RPBE predicts that Au1 Cu6 (space group R-3m) (-1.5% [0001] uniaxial strain) has an average volume per atom of 14 Å³/atom. PBE gives Co1 Ho1 Sn1 (space group Pnma) an average volume per atom of 20 Å³/atom. PBEsol predicts that O2 Sn1 Zn1 (space group R3m) has an average volume per atom of 14 Å³/atom. PET-OMAD-S (machine-learned potential) predicts that Cu1 Ru1 Ta1 Ti1 (space group F-43m) (biaxial ε_∥ = -2.4%, (001) plane) has an average volume per atom of 15 Å³/atom.